dimolybdenum carbide [#60], Zn solute, chemical-potential range limited by precipitation of the pure elements or by vacancies forming spontaneously, without other compounds as competing phases
functional: RPBE on r²SCAN geometries
remark: not checked against measurements
equilibrium activation energy of diffusion as an interstitial, from its most stable site (Mo-rich): 4.23 eV
equilibrium activation energy of diffusion as an interstitial, from its most stable site (C-rich): 4.51 eV

N5Ta4 [#87], Ga solute, chemical-potential range limited by precipitation of the pure elements or by vacancies forming spontaneously, without other compounds as competing phases
functional: PBEsol on r²SCAN geometries
remark: not checked against measurements; this route is in doubt
equilibrium activation energy of diffusion as an interstitial, from its most stable site (Ta-rich): 4.64 eV
equilibrium activation energy of diffusion as an interstitial, from its most stable site (N-rich): 6.59 eV

titanium diboride [#191], V solute, chemical-potential range limited by precipitation of the pure elements or by vacancies forming spontaneously, without other compounds as competing phases
functional: RPBE on r²SCAN geometries
remark: not checked against measurements; may not be converged with the cell's size; this route is in doubt
equilibrium activation energy of diffusion as an interstitial, from its most stable site (Ti-rich): 9.44 eV
equilibrium activation energy of diffusion as an interstitial, from its most stable site (B-rich): 12.55 eV

tungsten carbide [#187], Au solute, chemical-potential range limited by precipitation of the pure elements or by vacancies forming spontaneously, without other compounds as competing phases
functional: PBEsol on r²SCAN geometries
remark: not checked against measurements
equilibrium activation energy of diffusion as an interstitial, from its most stable site (W-rich): 10.30 eV
equilibrium activation energy of diffusion as an interstitial, from its most stable site (C-rich): 10.79 eV

tantalum nitride [#187], Na solute, chemical-potential range limited by precipitation of the pure elements or by vacancies forming spontaneously, without other compounds as competing phases
functional: RPBE on r²SCAN geometries
remark: not checked against measurements; a structure wasn't relaxed in its final electronic state
equilibrium activation energy of diffusion as an interstitial, from its most stable site (Ta-rich): 10.18 eV
equilibrium activation energy of diffusion as an interstitial, from its most stable site (N-rich): 12.07 eV

W2C [P-31m], dissolved Ir, rich limits set by the pure elements or spontaneous vacancies, ignoring other compounds
functional: r²SCAN
remark: not checked against measurements
equilibrium activation energy of diffusion as an interstitial, from its most stable site (W-rich): 5.04 eV
equilibrium activation energy of diffusion as an interstitial, from its most stable site (C-rich): 5.08 eV

zirconium [#194], Be solute
functional: RPBE on r²SCAN geometries
remark: the same calculation in r2SCAN missed its lab check
equilibrium activation energy of diffusion as an interstitial, from its most stable site: 1.28 eV

Nb2N [P-31m], dissolved Ti, rich limits set by the pure elements or spontaneous vacancies, ignoring other compounds
functional: r²SCAN
remark: not checked against measurements
equilibrium activation energy of diffusion as an interstitial, from its most stable site (Nb-rich): 7.38 eV
equilibrium activation energy of diffusion as an interstitial, from its most stable site (N-rich): 8.96 eV

niobium disilicide [#180], Ti solute, chemical-potential range limited by precipitation of the pure elements or by vacancies forming spontaneously, without other compounds as competing phases
functional: RPBE on r²SCAN geometries
remark: not checked against measurements
equilibrium activation energy of diffusion as an interstitial, from its most stable site (Nb-rich): 4.27 eV
equilibrium activation energy of diffusion as an interstitial, from its most stable site (Si-rich): 5.85 eV

hafnium diboride [#191], Zn solute, chemical-potential range limited by precipitation of the pure elements or by vacancies forming spontaneously, without other compounds as competing phases
functional: r²SCAN
remark: not checked against measurements; may not be converged with the cell's size; this route is in doubt
equilibrium activation energy of diffusion as an interstitial, from its most stable site (Hf-rich): 10.55 eV
equilibrium activation energy of diffusion as an interstitial, from its most stable site (B-rich): 10.57 eV

NbC [Fm-3m], dissolved Rh, rich limits set by the pure elements or spontaneous vacancies, ignoring other compounds
functional: r²SCAN
remark: not checked against measurements; this route is in doubt
equilibrium activation energy of diffusion as an interstitial, from its most stable site (Nb-rich): 6.32 eV
equilibrium activation energy of diffusion as an interstitial, from its most stable site (C-rich): 6.39 eV

zirconium carbide [#225], Re solute, chemical-potential range limited by precipitation of the pure elements or by vacancies forming spontaneously, without other compounds as competing phases
functional: PBEsol on r²SCAN geometries
remark: not checked against measurements
equilibrium activation energy of diffusion as an interstitial, from its most stable site (Zr-rich): 7.28 eV
equilibrium activation energy of diffusion as an interstitial, from its most stable site (C-rich): 8.25 eV

Nb4N3 [I4/mmm], dissolved Li, rich limits set by the pure elements or spontaneous vacancies, ignoring other compounds
functional: r²SCAN
remark: not checked against measurements
equilibrium activation energy of diffusion as an interstitial, from its most stable site (Nb-rich): 5.04 eV
equilibrium activation energy of diffusion as an interstitial, from its most stable site (N-rich): 6.67 eV

palladium silicide [#189], Ti solute, chemical-potential range limited by precipitation of the pure elements or by vacancies forming spontaneously, without other compounds as competing phases
functional: RPBE on r²SCAN geometries
remark: not checked against measurements
equilibrium activation energy of diffusion as an interstitial, from its most stable site (Pd-rich): 3.69 eV
equilibrium activation energy of diffusion as an interstitial, from its most stable site (Si-rich): 3.13 eV

hafnium carbide [#225], Mo solute, chemical-potential range limited by precipitation of the pure elements or by vacancies forming spontaneously, without other compounds as competing phases
functional: r²SCAN
remark: not checked against measurements
equilibrium activation energy of diffusion as an interstitial, from its most stable site (Hf-rich): 9.21 eV
equilibrium activation energy of diffusion as an interstitial, from its most stable site (C-rich): 10.66 eV

ZrB2 [P6/mmm], dissolved Os, rich limits set by the pure elements or spontaneous vacancies, ignoring other compounds
functional: PBEsol on r²SCAN geometries
remark: not checked against measurements; may not be converged with the cell's size; this route is in doubt
equilibrium activation energy of diffusion as an interstitial, from its most stable site (Zr-rich): 7.80 eV
equilibrium activation energy of diffusion as an interstitial, from its most stable site (B-rich): 10.95 eV

rhodium silicide [#62], Au solute, chemical-potential range limited by precipitation of the pure elements or by vacancies forming spontaneously, without other compounds as competing phases
functional: optB86b-vdW on r²SCAN geometries
remark: not checked against measurements
equilibrium activation energy of diffusion as an interstitial, from its most stable site (Rh-rich): 2.88 eV
equilibrium activation energy of diffusion as an interstitial, from its most stable site (Si-rich): 4.40 eV

dititanium nitride [#136], Ga solute, chemical-potential range limited by precipitation of the pure elements or by vacancies forming spontaneously, without other compounds as competing phases
functional: optB86b-vdW on r²SCAN geometries
remark: not checked against measurements
equilibrium activation energy of diffusion as an interstitial, from its most stable site (Ti-rich): 1.19 eV
equilibrium activation energy of diffusion as an interstitial, from its most stable site (N-rich): 2.80 eV

trinickel silicide [#221], Pd solute, chemical-potential range limited by precipitation of the pure elements or by vacancies forming spontaneously, without other compounds as competing phases
functional: RPBE on r²SCAN geometries
remark: not checked against measurements
equilibrium activation energy of diffusion as an interstitial, from its most stable site (Ni-rich): 4.15 eV
equilibrium activation energy of diffusion as an interstitial, from its most stable site (Si-rich): 4.71 eV

zirconium disilicide [#63], Ni solute, chemical-potential range limited by precipitation of the pure elements or by vacancies forming spontaneously, without other compounds as competing phases
functional: r²SCAN
remark: not checked against measurements
equilibrium activation energy of diffusion as an interstitial, from its most stable site (Zr-rich): 3.11 eV
equilibrium activation energy of diffusion as an interstitial, from its most stable site (Si-rich): 3.11 eV

Nb [Im-3m], dissolved Cr
functional: PBEsol on r²SCAN geometries
remark: the same calculation in r2SCAN missed its lab check
equilibrium activation energy of diffusion as an interstitial, from its most stable site: 2.70 eV

iridium monosilicide [#62], Sb solute, chemical-potential range limited by precipitation of the pure elements or by vacancies forming spontaneously, without other compounds as competing phases
functional: PBEsol on r²SCAN geometries
remark: not checked against measurements
equilibrium activation energy of diffusion as an interstitial, from its most stable site (Ir-rich): 5.74 eV
equilibrium activation energy of diffusion as an interstitial, from its most stable site (Si-rich): 4.28 eV

NbN [P-6m2], dissolved Ag, rich limits set by the pure elements or spontaneous vacancies, ignoring other compounds
functional: optB86b-vdW on r²SCAN geometries
remark: not checked against measurements; a lower, disordered structure isn't counted; this route is in doubt
equilibrium activation energy of diffusion as an interstitial, from its most stable site (Nb-rich): 9.76 eV
equilibrium activation energy of diffusion as an interstitial, from its most stable site (N-rich): 12.43 eV

dinickel silicide [#62], Pd solute, chemical-potential range limited by precipitation of the pure elements or by vacancies forming spontaneously, without other compounds as competing phases
functional: RPBE on r²SCAN geometries
remark: not checked against measurements; this route is in doubt
equilibrium activation energy of diffusion as an interstitial, from its most stable site (Ni-rich): 3.80 eV
equilibrium activation energy of diffusion as an interstitial, from its most stable site (Si-rich): 4.57 eV

tungsten disilicide [#139], Re solute, chemical-potential range limited by precipitation of the pure elements or by vacancies forming spontaneously, without other compounds as competing phases
functional: RPBE on r²SCAN geometries
remark: not checked against measurements; may not be converged with the cell's size; this route is in doubt
equilibrium activation energy of diffusion as an interstitial, from its most stable site (W-rich): 8.87 eV
equilibrium activation energy of diffusion as an interstitial, from its most stable site (Si-rich): 9.78 eV

pentatitanium trisilicide [#193], Nb solute, chemical-potential range limited by precipitation of the pure elements or by vacancies forming spontaneously, without other compounds as competing phases
functional: r²SCAN
remark: not checked against measurements
equilibrium activation energy of diffusion as an interstitial, from its most stable site (Ti-rich): 3.63 eV
equilibrium activation energy of diffusion as an interstitial, from its most stable site (Si-rich): 4.94 eV

molybdenum mononitride [#62], Li solute, chemical-potential range limited by precipitation of the pure elements or by vacancies forming spontaneously, without other compounds as competing phases
functional: RPBE on r²SCAN geometries
remark: not checked against measurements; the perfect host can distort, which makes this less sure; this route is in doubt
equilibrium activation energy of diffusion as an interstitial, from its most stable site (Mo-rich): 6.19 eV
equilibrium activation energy of diffusion as an interstitial, from its most stable site (N-rich): 6.63 eV

tungsten mononitride [#221], Cd solute, chemical-potential range limited by precipitation of the pure elements or by vacancies forming spontaneously, without other compounds as competing phases
functional: optB86b-vdW on r²SCAN geometries
remark: not checked against measurements
equilibrium activation energy of diffusion as an interstitial, from its most stable site (W-rich): 4.88 eV
equilibrium activation energy of diffusion as an interstitial, from its most stable site (N-rich): 5.96 eV

tungsten [#223], Si solute
functional: optB86b-vdW on r²SCAN geometries
remark: the same calculation in r2SCAN missed its lab check
equilibrium activation energy of diffusion as an interstitial, from its most stable site: 5.09 eV

tantalum hemicarbide [#164], Zn solute, chemical-potential range limited by precipitation of the pure elements or by vacancies forming spontaneously, without other compounds as competing phases
functional: optB86b-vdW on r²SCAN geometries
remark: not checked against measurements
equilibrium activation energy of diffusion as an interstitial, from its most stable site (Ta-rich): 5.17 eV
equilibrium activation energy of diffusion as an interstitial, from its most stable site (C-rich): 6.16 eV

ruthenium monosilicide [#221], Be solute, chemical-potential range limited by precipitation of the pure elements or by vacancies forming spontaneously, without other compounds as competing phases
functional: PBEsol on r²SCAN geometries
remark: not checked against measurements
equilibrium activation energy of diffusion as an interstitial, from its most stable site (Ru-rich): 5.93 eV
equilibrium activation energy of diffusion as an interstitial, from its most stable site (Si-rich): 5.01 eV

titanium [#194], Ni solute
functional: PBEsol on r²SCAN geometries
remark: the same calculation in r2SCAN missed its lab check
equilibrium activation energy of diffusion as an interstitial, from its most stable site: 1.35 eV